DFT results

formula  space group  theory  result
PbSn<sub>2</sub>I<sub>6</sub>  R-3m  r²SCAN+rVV10  avg. Bader vol. (Pb) 26.5 Å^3; avg. Bader vol. (Sn) 25.3 Å^3; avg. Bader vol. (I) 48.6 Å^3
Au<sub>7</sub>Zn<sub>2</sub>Ga  C2/c  r2SCAN  avg. Bader vol. (Au) 19.1 Å^3; avg. Bader vol. (Zn) 11.1 Å^3; avg. Bader vol. (Ga) 11.8 Å^3
C<sub>7</sub>H<sub>5</sub>BF<sub>2</sub>O<sub>3</sub>  P2<sub>1</sub>/c  r²SCAN+rVV10  avg. Bader vol. (C) 9.7 Å^3; avg. Bader vol. (H) 4.2 Å^3; avg. Bader vol. (B) 2.0 Å^3; avg. Bader vol. (O) 17.7 Å^3; avg. Bader vol. (F) 14.4 Å^3
V<sub>4</sub>MnRu<sub>5</sub>  P4/mmm  r2SCAN  avg. Bader vol. (V) 9.2 Å^3; avg. Bader vol. (Mn) 10.8 Å^3; avg. Bader vol. (Ru) 17.5 Å^3
Nb<sub>12</sub>Zn<sub>3</sub>Sn  Pmmm  r2SCAN  avg. Bader vol. (Nb) 17.4 Å^3; avg. Bader vol. (Zn) 16.2 Å^3; avg. Bader vol. (Sn) 21.9 Å^3
Ca<sub>2</sub>MgN  R-3m  r2SCAN  avg. Bader vol. (Ca) 15.5 Å^3; avg. Bader vol. (Mg) 44.3 Å^3; avg. Bader vol. (N) 20.5 Å^3
V<sub>6</sub>WMn<sub>2</sub>  C2/m  r2SCAN  avg. Bader vol. (V) 11.6 Å^3; avg. Bader vol. (W) 17.8 Å^3; avg. Bader vol. (Mn) 13.9 Å^3
Cs2KGdCl6  Fm-3m  r²SCAN+rVV10  avg. Bader vol. (Cs) 42.9 Å^3; avg. Bader vol. (K) 18.7 Å^3; avg. Bader vol. (Gd) 15.7 Å^3; avg. Bader vol. (Cl) 36.9 Å^3
TlAmTe2  R-3m  r²SCAN+rVV10  avg. Bader vol. (Tl) 32.0 Å^3; avg. Bader vol. (Am) 23.3 Å^3; avg. Bader vol. (Te) 42.7 Å^3
SrCuBr<sub>3</sub>  Pna2<sub>1</sub>  r²SCAN+rVV10  avg. Bader vol. (Sr) 19.2 Å^3; avg. Bader vol. (Cu) 16.6 Å^3; avg. Bader vol. (Br) 34.1 Å^3
Ba<sub>3</sub>MgSb<sub>2</sub>O<sub>9</sub>  P-3m1  r2SCAN  avg. Bader vol. (Ba) 21.2 Å^3; avg. Bader vol. (Mg) 4.7 Å^3; avg. Bader vol. (Sb) 8.9 Å^3; avg. Bader vol. (O) 13.2 Å^3
YRh2Zn3  Cmcm  r2SCAN  avg. Bader vol. (Y) 15.9 Å^3; avg. Bader vol. (Rh) 20.4 Å^3; avg. Bader vol. (Zn) 14.9 Å^3
VCrB  Pnma  r2SCAN  avg. Bader vol. (V) 9.2 Å^3; avg. Bader vol. (Cr) 10.0 Å^3; avg. Bader vol. (B) 10.4 Å^3
TaMoC  C2/m  r2SCAN  avg. Bader vol. (Ta) 14.2 Å^3; avg. Bader vol. (Mo) 15.2 Å^3; avg. Bader vol. (C) 10.0 Å^3
BaCuRuO<sub>5</sub>  C2/c  r²SCAN+U  avg. Bader vol. (Ba) 22.0 Å^3; avg. Bader vol. (Cu) 11.6 Å^3; avg. Bader vol. (Ru) 9.4 Å^3; avg. Bader vol. (O) 12.9 Å^3
Nb<sub>5</sub>Al<sub>4</sub>  P6<sub>3</sub>/mcm  r2SCAN  avg. Bader vol. (Nb) 18.4 Å^3; avg. Bader vol. (Al) 15.2 Å^3
SrIr<sub>3</sub>Ga<sub>4</sub>  P4/mmm  r2SCAN  avg. Bader vol. (Sr) 17.1 Å^3; avg. Bader vol. (Ir) 24.6 Å^3; avg. Bader vol. (Ga) 14.1 Å^3
Lu3TlN  Pm-3m  r2SCAN  avg. Bader vol. (Lu) 16.0 Å^3; avg. Bader vol. (Tl) 38.5 Å^3; avg. Bader vol. (N) 14.3 Å^3
Ag2CeK2Se4  C2/m  r²SCAN+rVV10  avg. Bader vol. (K) 21.3 Å^3; avg. Bader vol. (Ag) 20.2 Å^3; avg. Bader vol. (Ce) 19.4 Å^3; avg. Bader vol. (Se) 34.1 Å^3
Mn<sub>2</sub>Ga<sub>2</sub>Sn  C2/m  r2SCAN  avg. Bader vol. (Mn) 13.6 Å^3; avg. Bader vol. (Ga) 19.3 Å^3; avg. Bader vol. (Sn) 23.7 Å^3
CaFeRhAs<sub>2</sub>  I-4m2  r2SCAN  avg. Bader vol. (Ca) 13.9 Å^3; avg. Bader vol. (Fe) 13.0 Å^3; avg. Bader vol. (Rh) 19.4 Å^3; avg. Bader vol. (As) 22.0 Å^3
Ca<sub>2</sub>YWO<sub>6</sub>  C2/m  r²SCAN+U  avg. Bader vol. (Ca) 12.4 Å^3; avg. Bader vol. (Y) 12.1 Å^3; avg. Bader vol. (W) 9.6 Å^3; avg. Bader vol. (O) 14.3 Å^3
Sc2PtSi  Amm2  r2SCAN  avg. Bader vol. (Sc) 11.1 Å^3; avg. Bader vol. (Pt) 28.3 Å^3; avg. Bader vol. (Si) 23.8 Å^3
ThZrGe<sub>2</sub>O<sub>8</sub>  I-4m2  r2SCAN  avg. Bader vol. (Th) 16.2 Å^3; avg. Bader vol. (Zr) 10.2 Å^3; avg. Bader vol. (Ge) 8.1 Å^3; avg. Bader vol. (O) 14.3 Å^3